DFT results

## GeCSi6 in R3, (0001) plane strained biaxially by -2%
r2SCAN meta-GGA results
strain normal to the (0001) plane: 1.650 %

## HfSiC2 in P63mc
DFT (PBE) results
density: 7.224 g/cm³
mean distance to the nearest neighbour: 1.976 Å
lattice constant a: 3.308 Å
lattice constant c: 11.18 Å
mean distance from the Hf site to its 4 nearest neighbours: 2.137 Å

## RePtSb in F-43m
DFT (PBEsol) results
formation energy: 0.80 eV per atom

## Cu2CdSnTe2S2 in Fmm2, (001) plane strained biaxially by +2%
DFT (PBEsol) results
lattice constant a: 8.435 Å
lattice constant b: 8.444 Å
lattice constant c: 11.29 Å
density: 5.597 g/cm³
mean distance to the nearest neighbour: 2.439 Å
shortest distance from Sn to its first shell of neighbours: 2.509 Å